r²SCAN+rVV10 run on amorphous Te0.64In0.2Ge0.16 (remark: a learned potential made the glass) finished: ρ = 5.633 g/cm³, elastic modulus = 24.0 GPa, CN_avg = 3.03, bond length (mean) = 2.802 angstrom, ΔEf = -0.131 eV per atom
r²SCAN with HSE06's shift run on amorphous Se0.46S0.31Ge0.23 (remark: a learned potential made the glass; this method failed a lab check: Tauc gap, between like materials) finished: computed E_Tauc = 2.07 eV
r2SCAN run on amorphous Si90Ge10 oxide (remark: a learned potential made the glass) finished: static dielectric constant = 3.76
r²SCAN with HSE06's shift run on amorphous Sb38As6Se36Te20 (remark: a learned potential made the glass) finished: refractive index at 1550 nm = 3.884
r²SCAN with HSE06's shift run on amorphous Sn0.54Ga0.36Zn0.1O1.72 (remark: a learned potential made the glass) finished: refractive index at 633 nm = 2.017
r2SCAN run on amorphous Ta0.54Ge0.26Ti0.2O2.27 (remark: a learned potential made the glass) finished: static dielectric constant = 16.8
a learned potential run on amorphous silicon aluminum oxynitride (Si0.6Al0.4O1.179N0.414) finished: ρ = 2.688 g/cm³, number of atoms per unit volume = 80.25 atoms/nm³, mean coordination of the cations = 4.101
r2SCAN run on amorphous Si0.93O0.07 (mass density 2.305 g cm⁻³) (remark: a learned potential made the glass) finished: static dielectric constant = 15.2